Calculated properties

formula; space group; functional; result
fluorite-type nickel disilicide; -; LDA (VWN); "electronic DOS in a window of about ±0.2 eV centered on the Fermi energy 0.291 states/eV per atom; ⟨vF⟩ 6.815 10⁵ m/s"
BaCuInH6; F-43m; GGA-PBE; electronic DOS in a window of about ±0.2 eV centered on the Fermi energy 0.130 states/eV per atom